Q: What does HSE06-D3(BJ)//r²SCAN+rVV10 give for the reaction Si3H8(g) + H* → SiH3* + Si2H6(g) (exchange with a surface group; the molecule's Si atom gives one of its own H atoms to the leaving group, and takes the surface's) at a surface Si atom on H-covered Si(001)-2×1, strained by −3.0% in its plane (2.22 nm² cell) (remark: not checked against measurements)?
A: The adsorption energy before reaction (negative if bound) is -0.62 eV, the reaction energy (from the separated reactants to the separated products) is -0.33 eV, the reaction energy (from the separated reactants to the adsorbed products, before desorption) is -0.76 eV and the desorption energy of the gaseous product is 0.44 eV.